Calculated properties

Compound & Case & Functional & N(E) within ~0.2 eV of EF [states/eV per atom] \\
\hline
Ni2AgIn2 & (11-20) film, about 9 Å thick & BEEF-vdW & 0.621 \\